Calculated properties

surface reaction CCHCHCHC(C)O_ads → CCHCHCC(C)O_ads + H_ads on single-crystal Ir(211) / optB88-vdW//rev-vdW-DF2 (remark: the same calculation in rev-vdW-DF2 missed its lab check) / transition-state energy relative to the adsorbed reactant 0.87 eV
acac loss from adsorbed AlH2(acac), giving AlH2* + acac*, on Ru(0001), acac: acetylacetonate / rev-vdW-DF2 (remark: this method missed its lab check) / transition-state energy relative to the adsorbed reactant 1.70 eV / ETS relative to the gas-phase reactant -1.74 eV
the reaction Al(CH3)2I* → Al(CH3)2* + I* on Mo(111) / rev-vdW-DF2 (remark: this method missed its lab check) / transition-state energy relative to the adsorbed reactant 0.08 eV / ETS relative to the gas-phase reactant -3.44 eV
the reaction CCCCC* → CCCC* + C* on Si-terminated PtSi(011) (axes b < a < c) / optB88-vdW//rev-vdW-DF2 (remark: the same calculation in rev-vdW-DF2 missed its lab check; a much lower path may exist) / transition-state energy relative to the adsorbed reactant 2.28 eV
the reaction Ti(N(CH3)2)2* → Ti(CH3NCH2)(N(CH3)2)* + H* on Si/Ti-terminated C54-TiSi2(131) (axes a < b < c) / r²SCAN+rVV10//rev-vdW-DF2 (remark: the same calculation in rev-vdW-DF2 missed its lab check) / transition-state energy relative to the adsorbed reactant 0.53 eV
surface reaction CH3OH_ads → CH3O_ads + H_ads on single-crystal Rh(111) / r²SCAN+rVV10//rev-vdW-DF2 (remark: the same calculation in rev-vdW-DF2 missed its lab check; the slab's lower magnetic state isn't used) / transition-state energy relative to the adsorbed reactant 0.86 eV / ETS relative to the gas-phase reactant 0.03 eV
dissociation of adsorbed CH3CH(CH3)NH into adsorbed CH3CH(CH3)N and H on the Ni/Si-terminated NiSi(111) surface / RPBE//rev-vdW-DF2 / transition-state energy relative to the adsorbed reactant 0.95 eV
surface reaction CH3C(C)CH_ads → CH3C(C)C_ads + H_ads on single-crystal Ni(111) / r²SCAN+rVV10//rev-vdW-DF2 (remark: the same calculation in rev-vdW-DF2 missed its lab check) / transition-state energy relative to the adsorbed reactant 0.79 eV
the reaction CH2OH* → CH2* + OH* on Si-terminated tetragonal WSi2(112) / optB88-vdW//rev-vdW-DF2 (remark: the same calculation in rev-vdW-DF2 missed its lab check) / transition-state energy relative to the adsorbed reactant 0.88 eV
reaction Hf(N(CH3)2)(NH3)* → Hf(N(CH3)2)* + NH3* on Hf/N-terminated HfN(100) / r²SCAN+rVV10//rev-vdW-DF2 (remark: the same calculation in rev-vdW-DF2 missed its lab check; the program warned about an electronic state) / transition-state energy relative to the adsorbed reactant 0.95 eV
dissociation of adsorbed TiCl4 into adsorbed TiCl3 and Cl on the N/Ti-terminated TiN(100) surface / rev-vdW-DF2 (remark: this method missed its lab check) / transition-state energy relative to the adsorbed reactant 1.23 eV / ETS relative to the gas-phase reactant -2.61 eV
elementary step SiBrN(CH3)2* + * → SiN(CH3)2* + Br* on TaSi2(10-12) with Si termination / RPBE//rev-vdW-DF2 / transition-state energy relative to the adsorbed reactant 0.46 eV